Calculated properties

r2SCAN+rVV10, harmonic predicts that As2Se2Te in P21/c, #14 has a softest optical mode frequency at the Γ point (r2SCAN, negative for an unstable mode) of 21 cm⁻¹, a maximum Γ-point phonon frequency ω_max (r²SCAN, no non-analytic term correction) of 270 cm⁻¹, a softest cell-doubling zone-boundary phonon in r2SCAN (imaginary frequencies given as negative) of 15 cm⁻¹, a largest imaginary phonon frequency (r2SCAN, given as negative, 0 if none) of 0 cm⁻¹, a r²SCAN maximum phonon frequency ω_max of 270 cm⁻¹ and a r²SCAN mean phonon frequency of 137 cm⁻¹. r2SCAN+rVV10, harmonic predicts that Cd2InNaTe4 in I-42m, #121 has a softest optical mode frequency at the Γ point (r2SCAN, negative for an unstable mode) of 30 cm⁻¹, a maximum Γ-point phonon frequency ω_max (r²SCAN, no non-analytic term correction) of 189 cm⁻¹, a softest cell-doubling zone-boundary phonon in r2SCAN (imaginary frequencies given as negative) of 23 cm⁻¹, a largest imaginary phonon frequency (r2SCAN, given as negative, 0 if none) of 0 cm⁻¹, a r²SCAN maximum phonon frequency ω_max of 198 cm⁻¹ and a r²SCAN mean phonon frequency of 107 cm⁻¹. r2SCAN, harmonic predicts that Zr2ZnC in P63/mmc has a softest optical mode frequency at the Γ point (r2SCAN, negative for an unstable mode) of 35 cm⁻¹, a maximum Γ-point phonon frequency ω_max (r²SCAN, no non-analytic term correction) of 547 cm⁻¹, a softest cell-doubling zone-boundary phonon in r2SCAN (imaginary frequencies given as negative) of 23 cm⁻¹, a largest imaginary phonon frequency (r2SCAN, given as negative, 0 if none) of -34 cm⁻¹ and a r²SCAN maximum phonon frequency ω_max of 584 cm⁻¹. r2SCAN, harmonic gives Au2Gd5Te in I4/mcm, #140 a softest optical mode frequency at the Γ point (r2SCAN, negative for an unstable mode) of 41 cm⁻¹, a maximum Γ-point phonon frequency ω_max (r²SCAN, no non-analytic term correction) of 121 cm⁻¹, a softest cell-doubling zone-boundary phonon in r2SCAN (imaginary frequencies given as negative) of 29 cm⁻¹, a largest imaginary phonon frequency (r2SCAN, given as negative, 0 if none) of 0 cm⁻¹, a r²SCAN maximum phonon frequency ω_max of 122 cm⁻¹ and a r²SCAN mean phonon frequency of 79 cm⁻¹. r2SCAN, harmonic gives C54 titanium disilicide a softest optical mode frequency at the Γ point (r2SCAN, negative for an unstable mode) of 197 cm⁻¹, a maximum Γ-point phonon frequency ω_max (r²SCAN, no non-analytic term correction) of 442 cm⁻¹, a softest cell-doubling zone-boundary phonon in r2SCAN (imaginary frequencies given as negative) of 125 cm⁻¹, a largest imaginary phonon frequency (r2SCAN, given as negative, 0 if none) of 0 cm⁻¹, a r²SCAN maximum phonon frequency ω_max of 442 cm⁻¹ and a r²SCAN mean phonon frequency of 281 cm⁻¹. r2SCAN, harmonic gives Tb2FeGa6 in Fm-3m a softest optical mode frequency at the Γ point (r2SCAN, negative for an unstable mode) of 74 cm⁻¹, a maximum Γ-point phonon frequency ω_max (r²SCAN, no non-analytic term correction) of 258 cm⁻¹, a softest cell-doubling zone-boundary phonon in r2SCAN (imaginary frequencies given as negative) of 59 cm⁻¹, a largest imaginary phonon frequency (r2SCAN, given as negative, 0 if none) of 0 cm⁻¹, a r²SCAN maximum phonon frequency ω_max of 272 cm⁻¹ and a r²SCAN mean phonon frequency of 148 cm⁻¹. r2SCAN+rVV10, harmonic predicts that CaF8Sb2 in C2, #5 has a softest optical mode frequency at the Γ point (r2SCAN, negative for an unstable mode) of 27 cm⁻¹, a maximum Γ-point phonon frequency ω_max (r²SCAN, no non-analytic term correction) of 563 cm⁻¹, a softest cell-doubling zone-boundary phonon in r2SCAN (imaginary frequencies given as negative) of -15 cm⁻¹, a largest imaginary phonon frequency (r2SCAN, given as negative, 0 if none) of -38 cm⁻¹ and a r²SCAN maximum phonon frequency ω_max of 597 cm⁻¹. r2SCAN, harmonic predicts that MgAl2S4 (magnesium thioaluminate) in I-4, #82 has a softest optical mode frequency at the Γ point (r2SCAN, negative for an unstable mode) of 132 cm⁻¹, a maximum Γ-point phonon frequency ω_max (r²SCAN, no non-analytic term correction) of 449 cm⁻¹, a softest cell-doubling zone-boundary phonon in r2SCAN (imaginary frequencies given as negative) of 67 cm⁻¹, a largest imaginary phonon frequency (r2SCAN, given as negative, 0 if none) of 0 cm⁻¹, a r²SCAN maximum phonon frequency ω_max of 513 cm⁻¹ and a r²SCAN mean phonon frequency of 277 cm⁻¹. r2SCAN, harmonic predicts that Gd3Pd4Zn4 in Immm, #71 has a softest optical mode frequency at the Γ point (r2SCAN, negative for an unstable mode) of 55 cm⁻¹, a maximum Γ-point phonon frequency ω_max (r²SCAN, no non-analytic term correction) of 202 cm⁻¹, a softest cell-doubling zone-boundary phonon in r2SCAN (imaginary frequencies given as negative) of 4 cm⁻¹, a largest imaginary phonon frequency (r2SCAN, given as negative, 0 if none) of 0 cm⁻¹, a r²SCAN maximum phonon frequency ω_max of 216 cm⁻¹ and a r²SCAN mean phonon frequency of 115 cm⁻¹. r2SCAN+rVV10, harmonic predicts that Ag2GeHgSSe3 in P1, #1 has a softest optical mode frequency at the Γ point (r2SCAN, negative for an unstable mode) of 28 cm⁻¹, a maximum Γ-point phonon frequency ω_max (r²SCAN, no non-analytic term correction) of 359 cm⁻¹, a softest cell-doubling zone-boundary phonon in r2SCAN (imaginary frequencies given as negative) of 23 cm⁻¹, a largest imaginary phonon frequency (r2SCAN, given as negative, 0 if none) of 0 cm⁻¹, a r²SCAN maximum phonon frequency ω_max of 375 cm⁻¹ and a r²SCAN mean phonon frequency of 136 cm⁻¹. r2SCAN+rVV10, harmonic predicts that Cr2O11Ta2 in R-3m, #166 (remark: relaxed again to a c axis 13% shorter than its try's) has a softest optical mode frequency at the Γ point (r2SCAN, negative for an unstable mode) of -29 cm⁻¹, a maximum Γ-point phonon frequency ω_max (r²SCAN, no non-analytic term correction) of 1091 cm⁻¹, a softest cell-doubling zone-boundary phonon in r2SCAN (imaginary frequencies given as negative) of -55 cm⁻¹, a largest imaginary phonon frequency (r2SCAN, given as negative, 0 if none) of -55 cm⁻¹ and a r²SCAN maximum phonon frequency ω_max of 1102 cm⁻¹. r2SCAN, harmonic predicts that SrCa(O2)2 in C2 has a softest optical mode frequency at the Γ point (r2SCAN, negative for an unstable mode) of 132 cm⁻¹, a maximum Γ-point phonon frequency ω_max (r²SCAN, no non-analytic term correction) of 885 cm⁻¹, a softest cell-doubling zone-boundary phonon in r2SCAN (imaginary frequencies given as negative) of 71 cm⁻¹, a largest imaginary phonon frequency (r2SCAN, given as negative, 0 if none) of 0 cm⁻¹, a r²SCAN maximum phonon frequency ω_max of 886 cm⁻¹ and a r²SCAN mean phonon frequency of 310 cm⁻¹. r2SCAN, harmonic predicts that B2LaPt6 in P6/mmm, #191 has a softest optical mode frequency at the Γ point (r2SCAN, negative for an unstable mode) of 81 cm⁻¹, a maximum Γ-point phonon frequency ω_max (r²SCAN, no non-analytic term correction) of 610 cm⁻¹, a softest cell-doubling zone-boundary phonon in r2SCAN (imaginary frequencies given as negative) of 38 cm⁻¹, a largest imaginary phonon frequency (r2SCAN, given as negative, 0 if none) of 0 cm⁻¹, a r²SCAN maximum phonon frequency ω_max of 615 cm⁻¹ and a r²SCAN mean phonon frequency of 213 cm⁻¹. r2SCAN, harmonic gives GaLaPt2Si in P4/nmm, #129 a softest optical mode frequency at the Γ point (r2SCAN, negative for an unstable mode) of 49 cm⁻¹, a maximum Γ-point phonon frequency ω_max (r²SCAN, no non-analytic term correction) of 362 cm⁻¹, a softest cell-doubling zone-boundary phonon in r2SCAN (imaginary frequencies given as negative) of 8 cm⁻¹, a largest imaginary phonon frequency (r2SCAN, given as negative, 0 if none) of -38 cm⁻¹ and a r²SCAN maximum phonon frequency ω_max of 362 cm⁻¹. r2SCAN, harmonic predicts that S3Zr2 in C2/m, #12 has a softest optical mode frequency at the Γ point (r2SCAN, negative for an unstable mode) of 87 cm⁻¹, a maximum Γ-point phonon frequency ω_max (r²SCAN, no non-analytic term correction) of 380 cm⁻¹, a softest cell-doubling zone-boundary phonon in r2SCAN (imaginary frequencies given as negative) of -72 cm⁻¹, a largest imaginary phonon frequency (r2SCAN, given as negative, 0 if none) of -72 cm⁻¹ and a r²SCAN maximum phonon frequency ω_max of 380 cm⁻¹. r2SCAN, harmonic gives N5Nb4 in I4/m, #87 a softest optical mode frequency at the Γ point (r2SCAN, negative for an unstable mode) of 126 cm⁻¹, a maximum Γ-point phonon frequency ω_max (r²SCAN, no non-analytic term correction) of 650 cm⁻¹, a softest cell-doubling zone-boundary phonon in r2SCAN (imaginary frequencies given as negative) of 95 cm⁻¹, a largest imaginary phonon frequency (r2SCAN, given as negative, 0 if none) of 0 cm⁻¹, a r²SCAN maximum phonon frequency ω_max of 678 cm⁻¹ and a r²SCAN mean phonon frequency of 376 cm⁻¹.